Simulation summary

Cl1 La1 Nb2 O7 Zn1 in P4/mmm by PBEsol -> calculated minimum direct band gap 1.808 eV
cubic BaZrO₃ in Pm-3m by HSE06 (remark: doubtful) -> directional harmonic mean hole mass ⟨1/mh*⟩⁻¹ 1.205 m_e
Co2 Cu1 Zr3 in P4/mmm, -0.5% isotropic strain within the (001) plane by PBEsol -> volume per atom 15.8 Å³/atom
Al1 In5 P6 in Pm by GLLB-SC -> calculated E_gap 1.86 eV
Co3 Fe2 in R-3m by PBEsol -> volume per atom 11.0 Å³/atom
Nb4 Ni3 Rh1 in Pmmm by PBEsol -> heat of formation -0.24 eV per atom
Ga7Bi2 in P-31m by HSE06 (remark: doubtful: it includes the strain energy of another functional's geometry) -> heat of formation 0.15 eV per atom
Al1 Nb4 in Fmmm, ε_[001] = +1.5%, uniaxial by r²SCAN+rVV10 -> near-Fermi-level density of states (DOS, window half-width ≈ 0.2 eV) 0.911 states/eV per atom
rorisite (CaFCl) in P4/nmm, +1.2% biaxial strain in the (001) plane by HSE06 -> calculated E_gap 7.29 eV
In3 Pd2 Pt1 Ti3 in P-62m, ε_[0001] = +1.2%, uniaxial by PET-OMat-S (machine-learned potential) -> E_strain 0.127 meV per atom, uniaxial stress (tension positive) 0.209 GPa
Ge3 Pd7 Si1 in P-6m2 by HSE06 -> volume per atom 15.3 Å³/atom
Ca1 Ga1 Ir1 Ti1 in F-43m by HSE06 -> ρ 8.803 g/cc, mean NN distance 2.778 Å, lattice parameter along the a axis 6.415 Å, average distance from the Ca site to its 8 nearest neighbors 2.778 Å
Mg3 O6 Sn2 Zn1 in P4mm, under 4.5 GPa by LDA -> me* 0.30 m_e
Hf2PtNiSi2 in R3m, on the lattice of Ti2PtNiSi2 by r²SCAN -> bulk modulus 257 GPa
As1 Fe1 Ir1 in P-62m by TM -> volume per atom 14.0 Å³/atom
O4 Sn1 Sr2 in I4/mmm, under 15 GPa by r²SCAN -> volume per atom 13.6 Å³/atom
C10H8BrP3O2 in P21/m by HSE06+D3(BJ) -> calculated E_gap 3.11 eV
fluorite-type PtSn₂, under +2.25% shear between [110] and [001] by PBEsol -> near-Fermi-level density of states (DOS, window half-width ≈ 0.2 eV) 0.349 states/eV per atom, mean carrier speed at the Fermi energy 8.700 10⁵ m/s, E_strain 1.086 meV per atom, shearing stress (τ) 0.669 GPa
Rb2CuRhF6 in Fm-3m by PBEsol -> me* 1.21 m_e
Ba1 Mg1 S2 in Pmmn by r²SCAN -> calculated minimum direct band gap 2.693 eV
I2 Zn1 in R-3m by GW (G₀W₀@r²SCAN) -> calculated E_gap 3.25 eV; vs lab value: I2 Zn1 (I41/acd): band gap = 4.75 eV
CI3F in Pnma by PET-MAD-S 1.6+D3(BJ) (machine-learned potential) -> softest optical mode frequency at q = 0 (negative if unstable) 15.16 1/cm
Cu1 Pd6 in R-3 by vdW-DF3-opt1 -> near-Fermi-level density of states (DOS, window half-width ≈ 0.2 eV) 1.825 states/eV per atom
Ag1 In2 Mn1 Te4 in I-42m, -3% isotropic strain within the (001) plane by PBEsol -> lattice parameter along the a axis 6.291 Å, c-axis length 13.09 Å, ρ 5.788 g/cc, mean NN distance 2.691 Å, d_min(In–first shell) 2.852 Å, distance from In to its farthest first-shell neighbor 2.852 Å